cubic perovskite BaBiO3 by DFT (r2SCAN) => average atomic basin volume of barium from Bader analysis 24.7 Å3, average atomic basin volume of bismuth from Bader analysis 14.0 Å3, average atomic basin volume of oxygen from Bader analysis 14.9 Å3
Y3Zn4Si4 [Immm] by DFT (r2SCAN) => g(EF) 0.26 per eV per atom
Y2Pt6Ga [C2/m] by DFT (r2SCAN) => bulk modulus K 170 GPa
Rb4OI2 [I4/mmm] by r2SCAN+rVV10 shifted to the HSE06 gap => computed energy difference ΔE (absorption onset minus band gap) 0.61 eV, direct absorption edge (α = 10 μm⁻¹) 4.98 eV, 589 nm absorption coefficient due to k-conserving transitions 0.39 per μm, theoretical maximum power conversion efficiency of a 0.5 μm thick solar cell from direct absorption 10.9 %
CuAuBe4 [F-43m] by DFT (r2SCAN) => reflection dip wavelength λ_dip 450 nm, reflectivity at the dip 36 %
Hf3Pd2CuAl3 [P-62m] by DFT (r2SCAN) => absorption cross section per unit volume of a small sphere in water from 400 to 700 nm 14 μm²/μm³, absorption cross section per unit volume of a small sphere in water from 700 to 1350 nm 3.9 μm²/μm³
LaNiRh4Sn2 [R-3m], 119Sn Mössbauer spectrum by DFT (r2SCAN) => Sn isomer shift relative to CaSnO3 or SnO2 1.48 mm/s, ΔEQ(Sn) -0.78 mm/s, main component Vzz of the EFG tensor at Sn 9.45 ×10²¹ V/m², Sn quadrupolar asymmetry parameter ηQ 0.00
Y2TaNbGe2 [P-4m2] by DFT (r2SCAN) => ΔEf -0.73 eV per atom